First-principles data

rhombohedral Al$_{7}$N$_{5}$As$_{2}$ (R3m, rhombohedral) | MACE-MPA-0 (machine-learned potential) | formation energy: -0.96 eV/atom
monoclinic CsBe$_{4}$As$_{2}$P (C2/m, monoclinic) | SevenNet-0 (machine-learned potential) | formation energy: -0.27 eV/atom
monoclinic MgVF$_{6}$ (Cm, monoclinic) | HSE | formation energy: -3.28 eV/atom
cubic SrMg$_{2}$La (Fm$\bar{3}$m, cubic) | PET-OMat-S (machine-learned potential) | formation energy: -0.06 eV/atom
trigonal TiRuIr$_{2}$Si$_{5}$ (P3m1, trigonal) | r2SCAN-L (remark: doubtful: it includes the strain energy of another functional's geometry) | formation energy: -0.45 eV/atom
Ga5N3As2 (R3m) | PET-OMAD-S (machine-learned potential) | formation energy: -0.18 eV/atom
orthorhombic ZnGeP$_{2}$ (Aem2, orthorhombic) | r²SCAN | formation energy: -0.25 eV/atom; vs observed: ZnGeP2 (I-42d): formation enthalpy = -96.7 kJ/mol
monoclinic BaHfAs$_{2}$O$_{8}$ (C2/m, monoclinic) | GGA-PBEsol | formation energy: -2.29 eV/atom
tetragonal Mg$_{5}$Sc$_{3}$ (I4/mmm, tetragonal) | BLYP (remark: doubtful: it includes the strain energy of another functional's geometry) | formation energy: -0.03 eV/atom
monoclinic InFeI$_{3}$ (C2/m, monoclinic) | r2SCAN+rVV10 | formation energy: -0.60 eV/atom
orthorhombic HfPd$_{6}$Al (Amm2, orthorhombic) | GGA-PBEsol | formation energy: -0.78 eV/atom
trigonal HfSi$_{2}$C$_{3}$ (P3m1, trigonal) | rev-vdW-DF2 | formation energy: 0.46 eV/atom